Within r²SCAN+rVV10, C8H10N8O4Zn2 (C2/c) is found to have an energy separation ΔE to the next valence band of 0.00 eV.

Within DFT (r2SCAN), LiSrScF6 (P-31c) is found to have an energy separation ΔE to the next valence band of 0.00 eV.

Within r²SCAN+rVV10, BaAl4Te7 (Pc) is found to have an energy separation ΔE to the next valence band of 0.00 eV.

ordered Sr0.5Ca0.5Se (P4/nmm) was studied in r²SCAN+rVV10, where its energy separation ΔE to the next valence band equals 0.00 eV.

Ag3VTe4 (Pmn21) was studied in r²SCAN+rVV10, where its energy separation ΔE to the next valence band equals 0.65 eV.

Within r²SCAN+rVV10, C10H12AgN5O3 (C2/c) is found to have an energy separation ΔE to the next valence band of 0.00 eV.

Within DFT (r2SCAN), YWN3 (R3c) is found to have an energy separation ΔE to the next valence band of 0.38 eV.

NaPrTe2 (Fd-3m) was studied in r²SCAN+rVV10, where its energy separation ΔE to the next valence band equals 0.00 eV.